DFT results

Al on Si's site next to interstitial C in 4H-SiC (P63mc) (4H polytype, charge +1, Cs symmetry, atom: the defect's C, with 1 C, 1 Si and 1 Al as neighbours) was studied in r2SCAN, where its highest single-atom vibrational wavenumber with all other atoms frozen equals 1340 cm⁻¹, its Einstein wavenumber along the intermediate principal axis (all other atoms fixed) equals 596 cm⁻¹ and its lowest vibrational wavenumber from the single-atom partial Hessian (all other atoms frozen) equals 393 cm⁻¹.

Within RPBE at r²SCAN's lattice, an Al–Al defect pair (Al<sub>Si</sub>–Al<sub>Si</sub>) in alpha-quartz silica (charge -1, C1 symmetry, atom: the defect's Al, with 4 O as neighbours) is found to have a highest single-atom vibrational wavenumber with all other atoms frozen of 555 cm⁻¹.

Within r2SCAN, a C–C defect pair (C<sub>Si</sub>–C<sub>Si</sub>) in beta-silicon nitride (charge +1, Cs symmetry, atom: the defect's C with the shorter distance to its nearest N, with 3 N as neighbours) is found to have a highest single-atom vibrational wavenumber with all other atoms frozen of 1107 cm⁻¹, an Einstein wavenumber along the intermediate principal axis (all other atoms fixed) of 1023 cm⁻¹ and a lowest vibrational wavenumber from the single-atom partial Hessian (all other atoms frozen) of 633 cm⁻¹.

Within r2SCAN, an O–F defect pair (O<sub>i</sub>–F<sub>i</sub>) in diamond cubic silicon (Fd-3m) (charge -1, Cs symmetry, atom: the defect's F, with 1 Si as neighbours) is found to have a highest single-atom vibrational wavenumber with all other atoms frozen of 352 cm⁻¹, an Einstein wavenumber along the intermediate principal axis (all other atoms fixed) of 282 cm⁻¹ and a lowest vibrational wavenumber from the single-atom partial Hessian (all other atoms frozen) of 215 cm⁻¹.

An O–Sn defect pair (O<sub>i</sub>–Sn<sub>Hf</sub>) in monoclinic hafnia (P2<sub>1</sub>/c) (charge +2, C1 symmetry, atom: the defect's O, with 2 O and 2 Hf as neighbours) was studied in r2SCAN, where its highest single-atom vibrational wavenumber with all other atoms frozen equals 635 cm⁻¹, its Einstein wavenumber along the intermediate principal axis (all other atoms fixed) equals 492 cm⁻¹ and its lowest vibrational wavenumber from the single-atom partial Hessian (all other atoms frozen) equals 350 cm⁻¹.

A H–Mg defect pair (H<sub>i</sub>–Mg<sub>Al</sub>) in α-aluminum oxide (charge +2, C1 symmetry, atom: the defect's H, with 1 O as neighbours) was studied in r2SCAN, where its highest single-atom vibrational wavenumber with all other atoms frozen equals 3036 cm⁻¹, its Einstein wavenumber along the intermediate principal axis (all other atoms fixed) equals 1237 cm⁻¹ and its lowest vibrational wavenumber from the single-atom partial Hessian (all other atoms frozen) equals 1018 cm⁻¹.